Simulation summary

## HgP2 (Pna2_1, no. 33)
DFT-r2SCAN results
Hg a-axis RMS displacement at 298 K: 0.125 Å
b-axis RMS displacement of Hg at 298 K: 0.131 Å
root-mean-square displacement of mercury along the c axis at 298 K: 0.133 Å
P a-axis RMS displacement at 298 K: 0.095 Å
b-axis RMS displacement of P at 298 K: 0.092 Å
root-mean-square displacement of phosphorus along the c axis at 298 K: 0.092 Å

## Na(H3PO4)(HSO4) (P2_1, no. 4)
r2SCAN+rVV10 results
P a-axis RMS displacement at 298 K: 0.112 Å
b-axis RMS displacement of P at 298 K: 0.114 Å
root-mean-square displacement of phosphorus along the c axis at 298 K: 0.124 Å
S a-axis RMS displacement at 298 K: 0.096 Å
b-axis RMS displacement of S at 298 K: 0.112 Å
root-mean-square displacement of sulfur along the c axis at 298 K: 0.129 Å

## AgZnGaF6 (P-31c, no. 163)
DFT-r2SCAN results
root-mean-square displacement of fluorine along the c axis at 298 K: 0.153 Å
square root of the mean-square displacement (MSD) of F along an axis normal to c at 298 K: 0.133 Å

## Lu2CCl2 (R-3m)
r2SCAN+rVV10 results
root-mean-square displacement of lutetium along the c axis at 298 K: 0.075 Å
square root of the mean-square displacement (MSD) of Lu along an axis normal to c at 298 K: 0.067 Å
root-mean-square displacement of carbon along the c axis at 298 K: 0.081 Å
square root of the mean-square displacement (MSD) of C along an axis normal to c at 298 K: 0.074 Å
root-mean-square displacement of chlorine along the c axis at 298 K: 0.085 Å
square root of the mean-square displacement (MSD) of Cl along an axis normal to c at 298 K: 0.091 Å

## BaBi2O4 (C2/m)
r2SCAN+rVV10 results
O a-axis RMS displacement at 298 K: 0.143 Å
b-axis RMS displacement of O at 298 K: 0.102 Å
root-mean-square displacement of oxygen along the c axis at 298 K: 0.124 Å

## NdNiAl (P-62m, no. 189)
DFT-r2SCAN results
root-mean-square displacement of neodymium along the c axis at 298 K: 0.090 Å
square root of the mean-square displacement (MSD) of Nd along an axis normal to c at 298 K: 0.086 Å
root-mean-square displacement of nickel along the c axis at 298 K: 0.087 Å
square root of the mean-square displacement (MSD) of Ni along an axis normal to c at 298 K: 0.109 Å
root-mean-square displacement of aluminum along the c axis at 298 K: 0.086 Å
square root of the mean-square displacement (MSD) of Al along an axis normal to c at 298 K: 0.092 Å

## Bi4GeTe6S (P-3m1, no. 164)
r2SCAN+rVV10 results
root-mean-square displacement of sulfur along the c axis at 298 K: 0.113 Å
square root of the mean-square displacement (MSD) of S along an axis normal to c at 298 K: 0.117 Å

## Hf2ZrNi4Sb4 (I-42m, no. 121)
DFT-r2SCAN results
root-mean-square displacement of antimony along the c axis at 298 K: 0.067 Å
square root of the mean-square displacement (MSD) of Sb along an axis normal to c at 298 K: 0.069 Å

## La2AlN3 (C2/c, no. 15)
DFT-r2SCAN results
N a-axis RMS displacement at 298 K: 0.092 Å
b-axis RMS displacement of N at 298 K: 0.084 Å
root-mean-square displacement of nitrogen along the c axis at 298 K: 0.079 Å

## SrSn4(PO4)6 (R-3, no. 148)
DFT-r2SCAN results
root-mean-square displacement of strontium along the c axis at 298 K: 0.066 Å
square root of the mean-square displacement (MSD) of Sr along an axis normal to c at 298 K: 0.187 Å
root-mean-square displacement of tin along the c axis at 298 K: 0.061 Å
square root of the mean-square displacement (MSD) of Sn along an axis normal to c at 298 K: 0.069 Å
root-mean-square displacement of phosphorus along the c axis at 298 K: 0.070 Å
square root of the mean-square displacement (MSD) of P along an axis normal to c at 298 K: 0.069 Å

## KNa2P3O9 (P-1, no. 2)
DFT-r2SCAN results
P a-axis RMS displacement at 298 K: 0.106 Å
b-axis RMS displacement of P at 298 K: 0.111 Å
root-mean-square displacement of phosphorus along the c axis at 298 K: 0.100 Å
O a-axis RMS displacement at 298 K: 0.127 Å
b-axis RMS displacement of O at 298 K: 0.133 Å
root-mean-square displacement of oxygen along the c axis at 298 K: 0.121 Å

## bismuth selenite (P2_1/c, no. 14)
DFT-r2SCAN results
O a-axis RMS displacement at 298 K: 0.123 Å
b-axis RMS displacement of O at 298 K: 0.123 Å
root-mean-square displacement of oxygen along the c axis at 298 K: 0.129 Å

## RbC4N5 (P2_1/c, no. 14)
DFT-r2SCAN results
N a-axis RMS displacement at 298 K: 0.199 Å
b-axis RMS displacement of N at 298 K: 0.187 Å
root-mean-square displacement of nitrogen along the c axis at 298 K: 0.241 Å

## KEuSiS4 (P2_1, no. 4)
DFT-r2SCAN results
K a-axis RMS displacement at 298 K: 0.191 Å
b-axis RMS displacement of K at 298 K: 0.193 Å
root-mean-square displacement of potassium along the c axis at 298 K: 0.139 Å
Eu a-axis RMS displacement at 298 K: 0.100 Å
b-axis RMS displacement of Eu at 298 K: 0.114 Å
root-mean-square displacement of europium along the c axis at 298 K: 0.117 Å

## Rb3K2AuBi2 (R-3m, no. 166)
r2SCAN+rVV10 results
root-mean-square displacement of bismuth along the c axis at 298 K: 0.145 Å
square root of the mean-square displacement (MSD) of Bi along an axis normal to c at 298 K: 0.163 Å

## cesium peroxide (Immm, no. 71)
r2SCAN+rVV10 results
Cs a-axis RMS displacement at 298 K: 0.150 Å
b-axis RMS displacement of Cs at 298 K: 0.154 Å
root-mean-square displacement of cesium along the c axis at 298 K: 0.149 Å
O a-axis RMS displacement at 298 K: 0.147 Å
b-axis RMS displacement of O at 298 K: 0.145 Å
root-mean-square displacement of oxygen along the c axis at 298 K: 0.183 Å

## Na3Co2SbO6 (C2/m, no. 12)
r2SCAN+U results
Na a-axis RMS displacement at 298 K: 0.099 Å
b-axis RMS displacement of Na at 298 K: 0.095 Å
root-mean-square displacement of sodium along the c axis at 298 K: 0.092 Å
Co a-axis RMS displacement at 298 K: 0.065 Å
b-axis RMS displacement of Co at 298 K: 0.064 Å
root-mean-square displacement of cobalt along the c axis at 298 K: 0.079 Å

## Sr3Ga3N5 (P-1, no. 2)
DFT-r2SCAN results
Sr a-axis RMS displacement at 298 K: 0.093 Å
b-axis RMS displacement of Sr at 298 K: 0.094 Å
root-mean-square displacement of strontium along the c axis at 298 K: 0.084 Å
Ga a-axis RMS displacement at 298 K: 0.070 Å
b-axis RMS displacement of Ga at 298 K: 0.072 Å
root-mean-square displacement of gallium along the c axis at 298 K: 0.070 Å

## LiClO4·3H2O (P63mc)
r2SCAN+rVV10 results
root-mean-square displacement of lithium along the c axis at 298 K: 0.134 Å
square root of the mean-square displacement (MSD) of Li along an axis normal to c at 298 K: 0.143 Å
root-mean-square displacement of hydrogen along the c axis at 298 K: 0.235 Å
square root of the mean-square displacement (MSD) of H along an axis normal to c at 298 K: 0.199 Å
root-mean-square displacement of chlorine along the c axis at 298 K: 0.150 Å
square root of the mean-square displacement (MSD) of Cl along an axis normal to c at 298 K: 0.107 Å

## MgGeSb2 (I-42d, no. 122)
r2SCAN+rVV10 results
root-mean-square displacement of magnesium along the c axis at 298 K: 0.149 Å
square root of the mean-square displacement (MSD) of Mg along an axis normal to c at 298 K: 0.138 Å
root-mean-square displacement of germanium along the c axis at 298 K: 0.111 Å
square root of the mean-square displacement (MSD) of Ge along an axis normal to c at 298 K: 0.120 Å
root-mean-square displacement of antimony along the c axis at 298 K: 0.126 Å
square root of the mean-square displacement (MSD) of Sb along an axis normal to c at 298 K: 0.119 Å

## SrCa2BiN (P4/mmm, no. 123)
r2SCAN+rVV10 results
root-mean-square displacement of nitrogen along the c axis at 298 K: 0.081 Å
square root of the mean-square displacement (MSD) of N along an axis normal to c at 298 K: 0.086 Å

## In3CrO6 (R-3, no. 148)
r2SCAN+U results
root-mean-square displacement of indium along the c axis at 298 K: 0.064 Å
square root of the mean-square displacement (MSD) of In along an axis normal to c at 298 K: 0.061 Å
root-mean-square displacement of chromium along the c axis at 298 K: 0.059 Å
square root of the mean-square displacement (MSD) of Cr along an axis normal to c at 298 K: 0.057 Å
root-mean-square displacement of oxygen along the c axis at 298 K: 0.075 Å
square root of the mean-square displacement (MSD) of O along an axis normal to c at 298 K: 0.072 Å

## SrRu2O6 (P6_3/mcm, no. 193)
DFT-r2SCAN results
root-mean-square displacement of strontium along the c axis at 298 K: 0.080 Å
square root of the mean-square displacement (MSD) of Sr along an axis normal to c at 298 K: 0.092 Å
root-mean-square displacement of ruthenium along the c axis at 298 K: 0.081 Å
square root of the mean-square displacement (MSD) of Ru along an axis normal to c at 298 K: 0.067 Å
root-mean-square displacement of oxygen along the c axis at 298 K: 0.100 Å
square root of the mean-square displacement (MSD) of O along an axis normal to c at 298 K: 0.090 Å

## scandium triiodide (R-3, no. 148)
r2SCAN+rVV10 results
root-mean-square displacement of scandium along the c axis at 298 K: 0.144 Å
square root of the mean-square displacement (MSD) of Sc along an axis normal to c at 298 K: 0.126 Å
root-mean-square displacement of iodine along the c axis at 298 K: 0.148 Å
square root of the mean-square displacement (MSD) of I along an axis normal to c at 298 K: 0.143 Å